Pd9Hg2Pb (I4mm, no. 107)
functional: r2SCAN
total magnetic moment per atom: 0.00 μB/atom

Ba3SrPtHg3 (R-3m, no. 166)
functional: r²SCAN+rVV10
total magnetic moment per atom: 0.00 μB/atom

Ca2Ga2Te (R-3m, no. 166)
functional: r2SCAN
total magnetic moment per atom: 0.00 μB/atom

Ga2SiO5 (Cmc2_1, no. 36)
functional: r2SCAN
total magnetic moment per atom: 0.00 μB/atom

Na2TeO3 (P2_1/c, no. 14)
functional: r²SCAN+rVV10
total magnetic moment per atom: 0.00 μB/atom

Na3SbSe3 (P213)
functional: r²SCAN+rVV10
total magnetic moment per atom: 0.00 μB/atom

BaSr4CaO6 (C2/m, no. 12)
functional: HSE06
total magnetic moment per atom: 0.00 μB/atom

CsLi2Cl3 (Pbcn, no. 60)
functional: r²SCAN+rVV10
total magnetic moment per atom: 0.00 μB/atom

LaZnAsO (R-3m, no. 166)
functional: r2SCAN
total magnetic moment per atom: 0.00 μB/atom

PbReO4Cl (Pmn2_1, no. 31)
functional: r²SCAN+rVV10
total magnetic moment per atom: 0.00 μB/atom

BaGaBi (P-3m1, no. 164)
functional: r²SCAN+rVV10
total magnetic moment per atom: 0.00 μB/atom

Ba2CaLaSb3 (Pnma, no. 62)
functional: r²SCAN+rVV10
total magnetic moment per atom: 0.00 μB/atom

Hf2GeTe2 (P-3m1, no. 164)
functional: r²SCAN+rVV10
total magnetic moment per atom: 0.00 μB/atom

MoP (I4_1md, no. 109)
functional: r2SCAN
total magnetic moment per atom: 0.00 μB/atom

Ba3BN2I3 (Pmm2, no. 25)
functional: r2SCAN
total magnetic moment per atom: 0.00 μB/atom

ZnHf(BO3)2 (R-3, no. 148)
functional: r²SCAN+rVV10
total magnetic moment per atom: 0.00 μB/atom

beta-Mn-type Mo3Al2C
functional: r2SCAN
total magnetic moment per atom: 0.00 μB/atom

ZnSi(BO3)2 (R-3, no. 148)
functional: HSE06
total magnetic moment per atom: 0.00 μB/atom

ZrSi (Fm-3m, no. 225)
functional: r²SCAN+rVV10
total magnetic moment per atom: 0.00 μB/atom

ordered Sn0.5Ge0.5RuSe (Pm, no. 6)
functional: r²SCAN+rVV10
total magnetic moment per atom: 0.00 μB/atom

ZrV2O6F2 (P-3m1, no. 164)
functional: r²SCAN+rVV10
total magnetic moment per atom: 0.00 μB/atom

CaMg4O5 (R-3m, no. 166)
functional: HSE06
total magnetic moment per atom: 0.00 μB/atom

TlAlSe2 (I4/mcm, no. 140)
functional: HSE06
total magnetic moment per atom: 0.00 μB/atom

Ra2BaI3F3 (Pmmn, no. 59)
functional: r2SCAN
total magnetic moment per atom: 0.00 μB/atom